[r2SCAN+D3(BJ)-ATM+SOC] cubic TaPtCuZn in F-43m, no. 216 (remark: doubtful: it includes the strain energy of another functional's geometry): formation energy from the elements = -0.3 eV per atom
[r²SCAN] Mg3VO4 in P2/c, neutral V-on-Mg antisite (site 2 of 3), 32-atom cell: total spin moment per cell = 3 μ_B, largest atomic spin magnetic moment = 2.304 μ_B
[BLYP] metallic silver (remark: doubtful): D(E) averaged from about 0.4 eV below to about 0.4 eV above EF = 0.294 states/eV per atom
[r²SCAN] tetragonal dicesium pentafluoroaluminate in P4/mmm, no. 123: effective mass of electrons = 0.66 mₑ